Simulation summary

Compound; Case; Functional; Remark; Result
clean hexagonal La2O3(0001); Cl atom (bonded to 3 La of the surface) of the adsorbed product of the step MoO2Cl2 → MoO2Cl* + Cl*, coverage 0.83 per nm²; r²SCAN ΔSCF on r²SCAN+rVV10 geometries; "not checked against measurements; the product may have lower forms"; initial-state contribution to the chlorine 2p3/2 chemical shift from chlorine bonded to molybdenum in MoO2Cl2 vapour -2.22 eV
hydroxylated monoclinic HfO2(-111), with 2.3 terminal OH and 2.3 bridging OH per nm²; "Cl atom (in ClF, which has no bond to the surface; bonded to F) of reacted ClF3 (split into ClF2 (on Hf) and F (on Hf)), coverage 0.76 per nm²"; r²SCAN ΔSCF on r²SCAN+rVV10 geometries; "not checked against measurements; other products may be lower"; Cl 2p3/2 initial-state shift vs. Cl bound to 3 F in ClF3(g) -4.95 eV
bare NiAl(110); Cl atom (bonded to W) of intact adsorbed WCl5, coverage 1.08 per nm²; r²SCAN ΔSCF on r²SCAN+rVV10 geometries; not checked against measurements; Cl 2p3/2 CLS in the initial-state approximation, relative to Cl bonded to H in gas-phase HCl, after addition of the adsorbate-free slab's work function -1.24 eV
clean Si(100)-p(2×2) surface with asymmetric dimers; "Cl atom (in Cl4Ta; bonded to Ta; one of 3 alike) of reacted TaCl5 (split into Cl4Ta (on Si) and Cl (on Si)), coverage 0.85 per nm²"; r²SCAN ΔSCF on r²SCAN+rVV10 geometries; "not checked against measurements; other products may be lower"; initial-state part of the Cl 2p3/2 shift (relative to Cl bonded to Ta in gaseous TaCl5, the mean over its unlike such atoms) 0.15 eV
bare RuAl(110); Cl atom (bonded to Mo) of intact adsorbed MoOCl4, coverage 1.00 per nm²; r²SCAN ΔSCF on r²SCAN+rVV10 geometries; "not checked against measurements; at best metastable, as a reacted form is lower"; Cl 2p3/2 CLS in the initial-state approximation, relative to Cl bonded to Mo in gas-phase MoOCl4, after addition of the adsorbate-free slab's work function -1.36 eV
bare Cu(111) slab; "Cl atom (in ClZn; bonded to Zn) of reacted ZnCl2 (split into ClZn (on Cu) and Cl (on Cu)), coverage 1.14 per nm²"; r²SCAN ΔSCF on r²SCAN+rVV10 geometries; "not checked against measurements; other products may be lower"; Cl 2p3/2 CLS in the initial-state approximation, relative to Cl bonded to Zn in gas-phase ZnCl2, after addition of the adsorbate-free slab's work function -1.35 eV
bare Mo(110) slab; "Cl atom (in Cl3Hf; bonded to Hf) of the adsorbed product of the step HfCl4 → HfCl3* + Cl*, coverage 0.89 per nm²"; r²SCAN ΔSCF on r²SCAN+rVV10 geometries; "not checked against measurements; the product may have lower forms"; Cl 2p3/2 CLS in the initial-state approximation, relative to Cl bonded to Hf in gas-phase HfCl4, after addition of the adsorbate-free slab's work function -0.65 eV